optB88-vdW//rev-vdW-DF2 gives the reaction Mo((CH3)3CN)2(N(CH3)2)2* → Mo(CH3C(CH2)(CH3)N)((CH3)3CN)(N(CH3)2)2* + H* on Mo(110) precovered with 24.0 B per nm² (1.75 nm² surface supercell) (remark: the same calculation in rev-vdW-DF2 missed its lab check on clean surfaces' barriers; the search may have missed a lower arrangement of the layer; it binds differently on the clean surface) a transition-state destabilization relative to the clean surface, both energies referenced to the gas (positive = less stable) of 1.34 eV.
optB88-vdW//r²SCAN+rVV10 gives an inhibitor layer of hexamethyldisilazane (bound by SiMe3(NHSiMe3) → Si2C6H18N* + ½ H2) on bare TiN(100) (1.78 nm² cell) (remark: r2SCAN+rVV10 missed its lab check on layers' densities and losses; its electronic state is in doubt) a saturated surface coverage, with filling stopped when sites run out or the energy gain per further molecule is more than 0.5 eV below that of the first of 1.7 molecules per nm².
RPBE predicts that the vacancy-mediated Ni self-diffusion jump in nickel silicide (Ni2Si) (space group Pnma, orthorhombic) (2.54 Å hop, Δr = (-0.29, -0.5, 0.15) in fractional coordinates, Ni 4c site (NN Si, 2.32 Å) → Ni 4c site (NN Si, 2.29 Å)) (remark: not checked against measurements) has a saddle-point energy relative to the initial state of 0.81 eV and a backward hop barrier of 0.80 eV.
HSE06-D3(BJ)//r²SCAN+rVV10 predicts that the etch step (*Ge)(*GeH)(*Si)Si(OH) + H2O(g) → (*Ge)(*GeH)Si(OH)2 + *SiH (H2O breaking the Si-Si back bond) on dimerized Si0.5Ge0.5(100) with OH at the Si end and H at the Ge end of each dimer, on alternating sides of the row (Si site with initial bond lengths Si–O 1.66 Å, Si–Si 2.36 Å, Si–Ge 2.40 and 2.47 Å, cleavage of the 2.36 Å bond, 1.22 nm² surface cell) (remark: r2SCAN+rVV10 missed its lab check on barriers; one random arrangement of the alloy) has an E_act (adsorbed reactants → TS) of 1.70 eV, a transition-state energy relative to the separated reactants of 1.05 eV and an Ea,rev of 1.50 eV.